First-principles data

According to v2-sregTM, Ru7Pd [Im-3m] (at the lattice parameters of Fe7Pd) has an average DOS within approximately ±0.2 eV of the Fermi level of 1.605 states/eV per atom.
At the r2SCAN meta-GGA level, TiNb2Mo3 [Cmm2] (biaxially strained by +3.6% in the (100) plane) shows an average DOS within approximately ±0.2 eV of the Fermi level of 1.024 states/eV per atom, a total energy per atom referenced to zero strain of 40.47 meV per atom and a mean biaxial stress (tension positive) of 10.28 GPa.